First-principles data

At the harmonic transition-state theory on rev-vdW-DF2 level, the reaction MoBr4* → MoBr3* + Br* on Si-terminated Mo3Si(110) precovered with 7.4 Cl per nm² (1.35 nm² cell) (remark: this method missed its lab check on clean surfaces' barriers; the layer rearranges into a higher form than its reference, and a lower one may exist; may be too fast, as any rise to the separated fragments isn't counted) shows a log10 of the forward rate constant in s⁻¹ (200 °C) of 8.5, a log10 of the forward rate constant in s⁻¹ (300 °C) of 9.2 and a log10 of the forward rate constant in s⁻¹ (400 °C) of 9.6.

According to r²SCAN with a full core hole, an O atom (neighbours Ga at 1.82 Å (which has 4 O), Zn at 2.05 Å (4 O), Zn at 2.12 Å (5 O), In at 2.18 Å (5 O); 2.57 Å from the defect) at an O vacancy (charge 0; the missing O was bonded to 2 In and 1 Ga; nearest metals In at 1.7 Å, In at 1.8 Å, Ga at 2.4 Å, In at 3.0 Å and Ga at 3.4 Å) in amorphous In-Ga-Zn-O (In:Ga:Zn = 3:2:1) (remark: such values missed their lab check; a learned potential made the glass) has a shift of the onset of the O K-edge absorption (relative to the same atom without the defect) of -0.35 eV and a shift of the centroid of the O K-edge absorption (relative to the same atom without the defect) of -0.17 eV.

At the optB88-vdW//rev-vdW-DF2 level, SiH3CH3* on Co/Si-terminated CoSi(100) precovered with 3.4 CO/nm² (supercell area of 1.17 nm²) (remark: the same calculation in rev-vdW-DF2 missed its lab check on clean surfaces) shows an adsorption energy (negative if bound) of -1.33 eV.

According to ωB97M-V/SMD//B3LYP-D4, Si–Si backbond rupture by NH2O⁻ in an aqueous medium at a Si(100) site modeled as Si(OH)F-Si on an edge of a Si10 cage with H termination (1 M etchant, 3 more waters treated explicitly, associative channel) (remark: this method missed its lab check) has an electronic energy of the product complex relative to the separated reactants of -173.0 kJ/mol.

At the r²SCAN level, an O atom (bonded to 4 In; to 3 In without the defect; 2.19 Å from the defect) at interstitial H (charge -1; as a hydroxyl; nearest metals In at 2.4 Å, In at 2.6 Å, In at 2.6 Å, In at 2.9 Å and In at 2.9 Å) in amorphous In2O3 (remark: such values missed their lab check; a learned potential made the glass; it may ionize in a larger cell; metals trap two of the electrons, and in HSE06 such forms are almost never as stable as charge +1; includes a lasting rearrangement of the glass) shows a quadrupole coupling C_Q of ¹⁷O of -3.11 MHz and a field-gradient asymmetry η of 0.69.

At the PW6B95-D3(BJ)//ωB97X-D3(BJ) level, the gas-phase protolysis Cu(P(CH3)3)Cp + N2H4 → Cu(P(CH3)3)(NH2NH) + CpH (remark: the same calculation in ωB97M-V missed its lab check on activation energies; the saddle lies below the separated products) shows an activation enthalpy at 298 K (from separated reactants, singlet path) of 95.5 kJ/mol.

At the r²SCAN+rVV10//rev-vdW-DF2 level, CH* on Ir(100) (supercell area of 1.19 nm²) shows a mean formation energy per adsorbate (10.1 per nm², against CH4(g) and H2(g)) of 0.74 eV, a mean formation energy per adsorbate (11.8 per nm², against CH4(g) and H2(g)) of 0.93 eV and a mean formation energy per adsorbate (13.4 per nm², against CH4(g) and H2(g)) of 1.09 eV.

According to r²SCAN+rVV10, the reaction Si-H* + Ga(NMe2)3 → Si-Ga(NMe2)2* + HNMe2 (ligand exchange on a hydrogen-ended surface) on H-saturated Si(100)-2×1 (two H per dimer, one on each Si) (cell area 1.18 nm²) (remark: not checked against measurements) has an adsorption energy before reaction (negative if bound) of -0.68 eV, a reaction energy (from the separated reactants to the separated products) of -0.74 eV, a reaction energy (from the separated reactants to the adsorbed products, before desorption) of -1.72 eV and a desorption energy of the gaseous product of 0.97 eV.

At the r²SCAN+rVV10 level, the etch step *Ta + *Cl → TaCl(g) (the Ta is an adatom, and takes Cl from the terrace) on Ta(110) + 0.8 Cl nm⁻² (terrace) (1.23 nm² supercell) (remark: not checked against measurements; a higher saddle may lie on the way) shows an activation barrier of 0.82 eV and a reverse barrier (from the adsorbed products) of 0.21 eV.

According to harmonic transition-state theory on r²SCAN+rVV10//rev-vdW-DF2, the transformation of surface-bound Ta(CH3O)2(NH2) into surface-bound Ta(CH3OH)(CH3O)(NH) on the nitrogen-terminated (10-11) face of epsilon-TaN (remark: the same calculation in rev-vdW-DF2 missed its lab check on barriers) has a log10 of the forward rate constant in s⁻¹ (200 °C) of -2.0, a log10 of the forward rate constant in s⁻¹ (300 °C) of 0.5, a log10 of the forward rate constant in s⁻¹ (400 °C) of 2.3 and a log10 of the backward rate constant in s⁻¹ (300 °C) of 7.7.

According to HSE06 on r²SCAN geometries, a Ga atom (bonded to 4 O; 3.89 Å from the defect) at an O vacancy (charge +2; the missing O was bonded to 3 In; nearest metals In at 2.4 Å, In at 2.6 Å, In at 2.8 Å, In at 2.8 Å and Ga at 2.9 Å) in a-In-Ga-O (cation ratio In:Ga = 3:1) (remark: such values missed their lab check; a learned potential made the glass) has a quadrupole coupling C_Q of ⁷¹Ga of 14.5 MHz.

According to HSE06 on r²SCAN geometries, cubic GaSb [F-43m, cubic] ([111] tensile test at a constant confining pressure of 4 GPa, other stresses relaxed, stress and strain measured from the hydrostatically compressed state) (remark: not checked against measurements; a rough estimate, from a coarse k-mesh) has an ideal tensile strength (estimated at r2SCAN's peak strain) of 14.9 GPa.

At the HSE06-D3(BJ)//r²SCAN+rVV10 level, the reaction Ti(NMe2)4 → Ti(NMe2)3* + NMe2* (dissociative adsorption) on bare monoclinic ZrO2(-111) (1.33 nm² cell) shows a theoretical gap of the thin slab with its surface states (before the step) of 5.25 eV, a highest occupied level of the slab (before the step, relative to vacuum) of -7.57 eV, a lowest unoccupied level of the slab (before the step, relative to vacuum) of -2.32 eV, a theoretical gap of the thin slab with its surface states (at the transition state) of 3.38 eV and a theoretical gap of the thin slab with its surface states (with the products adsorbed) of 3.15 eV.

At the harmonic transition-state theory on rev-vdW-DF2 level, Si3H8(ads) → SiH3SiH2(ads) + SiH3(ads) on Si-terminated WSi2(112) (tetragonal phase) precovered with 8.0×10¹⁴ Cl atoms/cm² (supercell area of 1.24 nm²) (remark: this method missed its lab check on clean surfaces' barriers; the layer has a lower arrangement that the search missed; the surface itself rearranges; counts from the reactant's rearranged layer; the top may be too high, as its layer is in a higher form than the reactant's; may include a further rebuilding of the surface) shows a log10 of the reaction probability per collision from the gas (300 °C, if the layer doesn't block it) of -20.7.

According to r²SCAN-D4/SMD//B3LYP-D4, the aqueous cleavage of the Ge-O bond of Ge(OH)3-OSiH3 (a cluster model of SiGe's oxide) by HF2⁻ (2 further explicit waters, etchant at 1 mol/L, associative path) (remark: this method missed its lab check) has a Gibbs energy barrier at 25 °C (largest rise from the reactants or any minimum reached first) of 32.1 kJ/mol and a log10 of the Eyring rate per bond in s⁻¹ (25 °C, 1 mol/L of etchant) of 7.2.

At the r²SCAN level, an O atom (bonded to 2 Ga and 1 Zn; 3.67 Å from the defect) at interstitial H (charge +1; as a hydroxyl; nearest metals Zn at 2.5 Å, Ga at 2.5 Å, Zn at 2.5 Å, Zn at 2.6 Å and Ga at 2.8 Å) in amorphous Ga-Zn oxide (Ga:Zn = 1:1) (remark: such values missed their lab check; a learned potential made the glass; includes a lasting rearrangement of the glass) shows a quadrupole coupling C_Q of ¹⁷O of 5.76 MHz and a field-gradient asymmetry η of 0.60.

At the r²SCAN on HSE06 geometries level, the Al_{Zr}–W_{Hf} center in HfZrO4 [Pc, monoclinic] (polar orthorhombic phase, Hf and Zr in alternate (001) planes, charge 0, spin 1/2, about C1 symmetry, nucleus: Zr with 7 O at 2.03 to 2.31 Å, 3.45 Å from the atom with the most spin) shows a net spin on the atom (in its Voronoi cell) of 0.002 electrons.

At the r²SCAN level, F on O's site next to Si on Y's site in cubic Y2O3 [Ia-3] (charge -1, C1 symmetry, local vibrational mode: the 2nd highest of 2, mainly a stretch of O-Si) (remark: its lab check passed, but had no case like this) shows a harmonic wavenumber of 722 cm-1, a harmonic wavenumber (³⁰Si in place of ²⁸Si at the defect's Si) of 716 cm-1 and a harmonic wavenumber (¹⁸O in place of ¹⁶O at an O 1.72 Å from the defect's Si) of 697 cm-1.

At the ωB97X-D3(BJ) level, the transition state of the gas-phase ligand exchange Sc(MeCp)3 + Al(CH3)3 → Sc(MeCp)2(CH3) + Al(MeCp)(CH3)2 (singlet path, step 1 of 2) shows a Al-C distance (bond that the reaction forms) of 2.60 Å and a Al-C Mayer bond order (bond that the reaction forms) of 0.25.

At the RPBE-D3//r²SCAN+rVV10 level, RuCp2 adsorbed on AlN(10-10), with one OH on each top Al and one H on each top N (coverage 1.08 per nm², intact) (remark: not checked against measurements; the surface is metastable, as it has a lower form) shows an adsorption energy (negative if bound) of -0.54 eV.

According to rev-vdW-DF2, the tungsten growth reaction WF6(gas) + 3/4 Si2H6(gas) → W(solid) + 3/2 SiF4(gas) + 9/4 H2(gas) (remark: this method missed its lab check, putting depositions too far uphill) has an electronic reaction energy of -5.05 eV, a reaction free energy with each gas at 1 bar (200 °C) of -6.09 eV, a reaction free energy with each gas at 1 bar (300 °C) of -6.29 eV and a reaction free energy with each gas at 1 bar (400 °C) of -6.50 eV.

At the r²SCAN+rVV10 level, a shorted capacitor of wurtzite Al0.67Sc0.33N (0001) between Mo(110) electrodes (8 cation planes thick, ordered alloy with zigzag chains of the rarer cation, bcc Mo strained to fit the film, abrupt single-domain model, with 1/3 H added for each outermost cation at its top interface, polarized toward the top interface, at the interface that the polarization points toward) (remark: not checked against measurements) shows an areal density of contacts from the film's Sc to the electrode's Mo of 15.7 per nm², a shortest length of contacts from the film's Sc to the electrode's Mo of 2.84 Å and a mean length of contacts from the film's Sc to the electrode's Mo of 3.55 Å.

According to RPBE//rev-vdW-DF2, the reaction Co(iPr-amd)2(g) → Co(s) + 15/2 C(s) + 2 N2(g) + 17/2 CH4(g) (iPr-amd: N,N'-diisopropylacetamidinate) (remark: this method missed its lab check, putting depositions too far uphill) has an electronic reaction energy of -5.61 eV, a reaction free energy with each gas at 1 bar (200 °C) of -12.66 eV, a reaction free energy with each gas at 1 bar (300 °C) of -13.94 eV and a reaction free energy with each gas at 1 bar (400 °C) of -15.20 eV.

At the PBEsol on r²SCAN geometries level, the recoil ejection of MgF2 from the surface of MgO(100) with each replaced O exchanged for 2 F, 0.7 per nm², starting from the bare surface (whole MgF2 group kicked away from the surface along its normal, ligands shared with neighbours included, 4 Mg-O and 5 F-Mg surface bonds, Mg 1.41 Å below the topmost atom, 1.41 nm² slab cell at 0 K) (remark: not checked against measurements) shows a frozen-atom removal energy (to take neutral MgF2 far away with every atom frozen) of 12.95 eV.

According to HISS, O vacancy with added H near the amorphous SiO2/amorphous InGaZnO4 interface (distance from interface 2 into the amorphous SiO2: 5.6 Å) (remark: one site in one model; one charge is only metastable; the same calculation in HSE06 missed its lab check) has a transition level above valence band of amorphous InGaZnO4 (+1/0) of 4.32 eV.

According to HSE06, an O vacancy near the interface of orthorhombic HfO2(100) on amorphous SiO2 (4.5 Å into the orthorhombic HfO2 from interface 2, at a site bonded to 3 Hf) (remark: one site in one model; a metastable level; this method missed its lab check) has a vertical level above valence band of orthorhombic HfO2 (charge -1 to -2) of 6.13 eV, a relaxation energy after the vertical transition (charge -1 to -2) of 0.80 eV, a vertical level above valence band of orthorhombic HfO2 (charge -2 to -1) of 4.45 eV, a relaxation energy after the vertical transition (charge -2 to -1) of 0.88 eV and a mass-weighted displacement ΔQ between the charge states (-1/-2) of 3.6 amu^½ Å.

According to HSE06, the Ge_{Ga}–Mn_{Ga} center in hexagonal GaN (charge +1, spin 2, about C1 symmetry, nucleus: Ga with 4 N at 1.93 to 1.95 Å, 3.21 Å from the atom with the most spin) has a quadrupole coupling eQVzz/h of ⁶⁹Ga of 2.84 MHz, a field-gradient asymmetry η of 0.21, a net spin on the atom (in its Voronoi cell) of 0.012 electrons, a net s spin on the atom (in its PAW sphere) of 0.003 electrons, a net p spin on the atom (in its PAW sphere) of 0.005 electrons and a net d spin on the atom (in its PAW sphere) of 0.003 electrons.

According to PBEsol on HSE06 geometries, the point defect Co_{Ti} in anatase TiO2 [I41/amd, tetragonal] (charge +1, spin 1, about Cs symmetry, nucleus: O with 3 Ti at 1.92 to 1.99 Å, 4.22 Å from the atom with the most spin, mean of 2 alike) (remark: a lower, rearranged state exists; another electronic state than HSE06's) has an isotropic ¹⁷O hyperfine coupling a of -1.66 MHz, an axial ¹⁷O hyperfine coupling b (A∥ = a + 2b) of -2.09 MHz, a quadrupole coupling eQVzz/h of ¹⁷O of -0.87 MHz and a net spin on the atom (in its Voronoi cell) of 0.025 electrons.

At the PBEsol ΔSCF on HSE06 geometries level, an O atom (bonded to 4 Hf at 2.21 to 2.32 Å; 2.9 Å from the defect's centre; 3.2 Å into the amorphous HfO2 from the interface) at an O vacancy (charge +2; 0.4 Å into the amorphous HfO2 from the interface) in a stack of amorphous HfO2 on amorphous In3GaZn2O8 (remark: atoms' shifts narrowly missed their lab check; one small model of the interface; includes a wider rearrangement of the stack; atoms move off their sites) shows a core-level O 1s binding-energy shift (relative to the mean line inside the amorphous HfO2 without the defect) of 0.22 eV, an initial-state part of the O 1s shift (relative to the mean line inside the amorphous HfO2 without the defect) of 0.39 eV and a final-state (screening) part of the O 1s shift (relative to the mean line inside the amorphous HfO2 without the defect) of -0.17 eV.

According to harmonic transition-state theory on RPBE//rev-vdW-DF2, the reaction RhCl(PF3)2* + B* → Rh(PF3)2* + BCl* on Rh(111) precovered with 23.5 B per nm² (supercell area of 1.57 nm²) (remark: the surface itself rearranges; a bond is so stretched that an adsorbate may be little more than its pieces; the layer rearranges into a higher form than its reference, and a lower one may exist; it may split as it lands; the layer has a lower arrangement that the search missed; the barrier may be far too high, as the path may not begin at the reactant's lowest pose; the search may have missed a lower arrangement of the layer; may be too fast, as any rise to the separated fragments isn't counted) has a log10 of the forward rate constant in s⁻¹ (200 °C, per site at unit coverages) of -4.7, a log10 of the forward rate constant in s⁻¹ (300 °C, per site at unit coverages) of -1.7 and a log10 of the forward rate constant in s⁻¹ (400 °C, per site at unit coverages) of 0.4.

According to RPBE at r²SCAN's lattice, the C_{Al}–Cl_{O} center in alpha-Al2O3 (charge 0, C1 symmetry, local vibrational mode: the highest of 2) (remark: its lab check passed, but had no case like this) has a harmonic wavenumber of 1046 cm-1.

At the r²SCAN level, mode I cleavage on (10-11) in hexagonal Mg [P63/mmc, hexagonal] (cleaved between atomic layers spaced 2.02 Å apart) shows a density of broken bonds of 37.8 per nm² and a longitudinal elastic stiffness along the plane's normal of 70 GPa.